DFT results

ordered Ba₀.₂Sr₀.₈O in R3̄m; DFT (r2SCAN); net magnetic moment 0.0 μB/atom
YCuAl in P6̄2m; DFT (r2SCAN); root-mean-square Fermi velocity 4.16 10⁵ m/s; plasma frequency along a 3.51 eV; plasma frequency along b 3.51 eV; plasma frequency along c 4.39 eV
CaPtSi in P2₁/c; DFT (r2SCAN); shear modulus 36 GPa; Young's modulus 91 GPa
PrNiSb in P6₃/mmc, (101̄2)-oriented surface, no spin; DFT (r2SCAN); work function 3.2 eV
Fe₇PtSe₁₆ in R3̄; DFT (r2SCAN) (remark: the magnetic order is undecided); net magnetic moment 0.0 μB/atom
Mg₂CdTe₃ in Cc; r²SCANh; theoretical least direct gap 2.89 eV; density 4.41 g/cm³; energy above competing phases 3 meV/atom
Sr₂ErTaO₆ in P2₁/c, neutral oxygen vacancy (V_O); DFT (r2SCAN) (remark: 4f moments left out); change of the net moment by a vacancy 0.00 μB
Zn₂Sn₂AsP₃ in C2; hybrid DFT (HSE06); net magnetic moment 0.0 μB/atom
AgZnGaTe₃ in Cm; DFT (r2SCAN); bulk modulus 47 GPa
In₂TeS₂ in I4₁md; r²SCAN+rVV10; depth of the self-trapped hole's level 0.40 eV; hole self-trapping energy 0.14 eV
SrAg₂SnS₄ in I222; DFT (r2SCAN); binding energy of a hydrogen-like acceptor 42.6 meV; orbital radius of a hydrogen-like acceptor 12.2 Å; binding energy of a hydrogen-like donor 26.6 meV; orbital radius of a hydrogen-like donor 19.3 Å; static permittivity that screens a point charge 14.1
Pd₂MnSn in Fm3̄m; DFT (r2SCAN); formation energy -0.5 eV/atom
Na₂HfTe₃ in C2/m; hybrid DFT (HSE06); theoretical least direct gap 1.76 eV; theoretical band gap with spin-orbit coupling 1.24 eV
CsYF₄ in Cmcm; an optimally tuned hybrid (PBE-based, with a spin-orbit correction); theoretical excess of the least direct gap over the band gap, by the optimally tuned hybrid 0.04 eV
CsWN₂ in Fd3̄m; DFT (r2SCAN); volume 21 Å³/atom
CrF₃ in R3̄c, ion: F, by: vacancy, directions: 1; a search for hops corrected in HSE06 (with a learned potential, which alone relaxed some or all structures) (remark: here with no correction for the supercell's size); migration barrier for F by vacancies along the easiest path, by HSE06 0.887 eV
ZrSeS in P2₁/m; r²SCAN+rVV10; density 4.59 g/cm³; energy above competing phases 2 meV/atom; cohesive energy 5.60 eV/atom
ZnGaAlO₄ in Cmcm; DFT (r2SCAN); net magnetic moment 0.0 μB/atom
Fe2Zn5 in C2/m; DFT (r2SCAN); formation energy 0.0 eV/atom
Na₂HgSiTe₄ in I4̄2m, (110)-oriented surface; r²SCAN+rVV10; surface energy 0.3 J/m2
Pt3Si2 in Cmcm; DFT (PBEsol); shear modulus 66 GPa; Young's modulus 180 GPa
columbite-type MgNb₂O₆, gap: HSE06, wavelength: 589, thickness: 500; r²SCAN with independent particles and HSE06's gap, where absorption reaches 1 per μm; photon energy at which absorption reaches 1 per μm 5.36 eV
Sr₃GaGe₃ in Imm2; DFT (r2SCAN); net magnetic moment 0.0 μB/atom
LiHgAsO4 in Cmcm; DFT (r2SCAN); net magnetic moment 0.0 μB/atom
MnIn₁₅Sb₈P₈ in C2; r²SCAN+rVV10; shear modulus 23 GPa; Young's modulus 61 GPa
TaSiAs in P4/nmm, (001)-oriented surface, slab: large; DFT (r2SCAN); adsorption energy of O by r2SCAN 1.64 eV
Hf₄Re₃Al in Pmmm; DFT (r2SCAN); shear modulus 78 GPa; Young's modulus 206 GPa
CuNi₂O₄ in I4₁/amd, (103)-oriented surface; DFT (r2SCAN); surface energy 1.3 J/m2
Ba₃Pd₂Bi₃ in Cmcm; r²SCAN+rVV10; shear modulus 23 GPa; Young's modulus 60 GPa
Tl₂Cu₂GeTe₄ in Fmm2, neutral tellurium vacancy (V_Te), Te-rich; DFT (r2SCAN); formation energy 1.0 eV
ZnBe3O4 in I-42m, interstitial Li; DFT (r2SCAN) (remark: with one Be atom pushed out of its site); volume that one added Li atom takes up 15.9 Å³
LaBi3Te6 in P21/m; r²SCAN+rVV10; formation energy -0.6 eV/atom